{"formula": "m-HfO2", "case": "tellurium on the oxygen site, O site with 4 Hf ligands, mean bond length 2.20 Å, net spin moment 1 μB when the charge is +5 and 0 μB when it is +4, metastable geometry at charge +4", "xc": "DFT-HSE06", "remark": "it has rearranged away from the named sites; one charge is never the lowest (negative U); an unsure charge correction; the host also self-traps holes; such energies were too low in their lab check", "vertical emission energy if radiative (hole capture at charge +4) [eV]": 0.27, "vertical photoionization energy (hole release from charge +5) [eV]": 2.09}